DFT results

Hf2RuSi2 (P4/mbm, No. 127), (100) facet, 12.5 Å slab by DFT-PBEsol → calculated band gap 0.00 eV
ε-Fe2N-type W2C, (11-20) facet, 5.2 Å slab by DFT-HSE06 → calculated band gap 0.00 eV [experimental value: bulk W2C (orthorhombic, Pbcn): band gap = 0 eV (metallic, no gap)]